Simulation summary

formula	space group	system	functional	remark	isotropic ⁹¹Zr hyperfine coupling a [MHz]
m-zirconium(IV) oxide	-	defect pair of an oxygen vacancy defect and a scandium-for-zirconium substitution, charge +2, spin 1/2, on the O site with 3 Zr at a mean 2.09 Å, about C1 symmetry, nucleus: Zr with 7 O at 2.03 to 2.27 Å, 2.22 Å from the atom with the most spin	r²SCAN on HSE06 geometries	the isotropic part is numerically unsure by about 3 MHz; the isotropic part lacks core polarization; in a test radical the isotropic part was over 25% off the all-electron value	5.88
ordered Hf0.5Zr0.5O2	No. 7	defect pair of a hydrogen interstitial defect and a gallium-for-hafnium substitution, polar orthorhombic phase, Hf and Zr in alternate (001) planes, charge -1, spin 1/2, about C1 symmetry, nucleus: Zr with 7 O at 2.03 to 2.28 Å, 3.28 Å from the atom with the most spin	DD-PBE0 on HSE06 geometries	this charge is never the stable one; the isotropic part is numerically unsure by about 3 MHz; the isotropic part lacks core polarization	-2.82